- Cd3ZnCr8S16 (P63mc): r2SCAN mean atomic volume 19 Å3/atom